Calculated properties

Compound & Space group & Case & experimental value & Functional & Remark & Result \\
\hline
cubic AlSb (aluminum antimonide) & Pa-3, cubic & - & AlSb (F-43m): band gap = 1.58 eV (indirect) & DFT (LDA) & doubtful: the gap is so narrow that the bands may be crossed or inverted & theoretical band gap 0.1 eV \\
trigonal V$_{2}$TiSi$_{2}$C$_{5}$ & P3m1, trigonal & ε$_{biax}$ = +0.5% in the (0001) plane & - & DFT-PBEsol & doubtful: the average over energy may be far from the value at the Fermi level itself, and can even change the other way & density of states within about 0.2 eV of the Fermi level 0.462 states/eV per atom \\
monoclinic PtAuF$_{4}$ (platinum gold fluoride) & C2/m, monoclinic & - & - & rMS-RPBEl & - & formation energy -0.6 eV/atom \\
trigonal In$_{6}$N$_{4}$PAs & P3m1, trigonal & ε$_{biax}$ = -2% in the (0001) plane & - & PET-OMAD-S (machine-learned potential) & - & energy relative to the unstrained cell 7.589 meV/atom; mean in-plane stress, positive in tension -3.283 GPa \\
triclinic C$_{18}$H$_{4}$Cl$_{4}$As$_{4}$S$_{4}$ & P-1, triclinic & - & - & rVV10 & doubtful: the cells may differ in a second way, such as a distortion that only some of them made, so their differences needn't come from the stated change & hole mass (harmonic mean over directions) 3.125 m_e \\
orthorhombic HfZr$_{5}$GaSb$_{2}$ (hafnium zirconium gallium antimonide) & Amm2, orthorhombic & ε$_{biax}$ = -3% in the (001) plane & - & DFT-PBEsol & - & volume 20 Å³/atom \\
V2MoNi & P4/mmm & at 3 GPa & - & DFT-r2SCAN & - & density of states within about 0.2 eV of the Fermi level 1.221 states/eV per atom \\
Ni2SnSb & P-6m2 & +2.25% biaxial strain in the (11-20) plane & - & LAK & - & density of states within about 0.2 eV of the Fermi level 0.528 states/eV per atom; mean Fermi velocity 6.133 10⁵ m/s; energy relative to the unstrained cell 9.291 meV/atom; mean in-plane stress, positive in tension 3.300 GPa \\